| Formula | Space group | Case | Theory | Remark | Result |
|---|---|---|---|---|---|
| cubic Y2O3 | Ia-3 | Si on Y's site, charge +1, C2 symmetry, local vibrational mode: the 3rd highest of 4 | r²SCAN | - | fraction of the mode's kinetic energy localized on the defect's Si atom 0.41; fraction of the mode's kinetic energy on an O atom 1.69 Å from the defect's Si (largest fraction among 4 such atoms) 0.23; kinetic energy distribution (KED) fraction for the 2nd most contributing of 4 O atoms located 1.69 Å from the defect Si 0.19; mode kinetic energy fraction on O at 1.69 Å from the defect Si atom (3rd highest value among 4 such neighbors) 0.05; mode kinetic energy fraction on the 4th largest contributor of the 4 O neighbours 1.69 Å from the defect's Si 0.05; angular deviation from ⟨100⟩ of the motion of the silicon atom in the defect 15 deg |
| aqueous deprotonation with ligand loss [Ga(C₆H₆O₇)(H₂O)₄]⁺ → [Ga(C₆H₅O₇)(H₂O)₃] + H₂O + H⁺ | - | ligand, in any protonation state: citrate | PBE0-D3(BJ)/SMD//B3LYP-D4 with 12 explicit outer waters | the same calculation in ωB97M-V/SMD missed its lab check; the method's mean absolute error on like measurements is 2.2 log units | pKa value at 25 °C 1.9 |
| amorphous Ga-Zn oxide (Ga:Zn = 2:1) | - | Ga atom (bonded to 5 O; 2.43 Å from the defect) at interstitial H (charge +1; as a hydroxyl; nearest metals Ga at 2.4 Å, Ga at 2.5 Å, Zn at 2.8 Å, Zn at 2.9 Å and Zn at 3.3 Å) | r²SCAN | not checked against measurements; a learned potential made the glass; includes a lasting rearrangement of the glass; without the cell's charged background, about 0.2 eV higher per unit of positive charge; with the core hole its sign may differ | ΔE_B(Ga 1s, initial state) with respect to the pristine-film Ga average -0.32 eV; initial-state ΔBE(Ga 1s) vs. the same atom without the defect 0.34 eV |
| isolated neutral Te–Re atom pair | - | lowest electronic state found, relative to the separate atoms | scalar-relativistic r2SCAN | not checked against measurements; lacks spin-orbit coupling, which matters here | E_int at R = 1.1 Å 198.8 eV; E_int at R = 1.2 Å 129.9 eV; E_int at R = 1.3 Å 85.57 eV; E_int at R = 1.4 Å 56.21 eV; E_int at R = 1.5 Å 36.28 eV; E_int at R = 1.6 Å 22.48 eV |
| HfO₂ with the monoclinic P21/c structure and dual cation substitution by Sc (6.25%) and Nb (6.25%) | - | stress-free, one quasi-random Hf28Sc2Nb2O64 cell | LDA | not checked against measurements | total energy relative to the ferroelectric orthorhombic phase (Pca21) -49.9 meV per formula unit |
| F-exchanged β-Si₃N₄(0001) (initially 6.0 NH₂ and 6.0 NH per nm², 6.0 NH₂ per nm² replaced by F) | - | reaction NH2(surface) + HF(g) → F(surface) + NH3(g), 1.50 nm² cell | HSE06//r2SCAN+rVV10 | not checked against measurements | avg. reaction energy, zero to current coverage -1.02 eV; average ΔE of reaction over the coverage range from 4.0 per nm² to the present coverage -0.93 eV |
| the reaction Ta(NH)I* → Ta(HI)N* on N-terminated ε-TaN(10-11) | - | - | rev-vdW-DF2 | this method missed its lab check; only an estimate, as no saddle converged | E_a from the adsorbed reactant 2.55 eV |
| cluster of 6 Au atoms on Pt(111) | - | lowest form found, unreacted with the surface | RPBE | the same calculation in r2SCAN+rVV10 missed its lab check; a larger cell may hold a lower, longer shape | E_b = [n E_adatom/slab − E_cluster/slab − (n − 1) E_slab]/n 0.14 eV; detachment energy of one atom to an isolated adatom 0.26 eV; formation energy per metal atom (reference: bulk metal) 0.00 eV; E_b/n relative to isolated gas-phase atoms (positive = bound) 2.45 eV; fragmentation energy into adsorbed clusters of 4 and 2 atoms 0.43 eV; fragmentation energy into adsorbed clusters of 3 and 3 atoms 0.47 eV |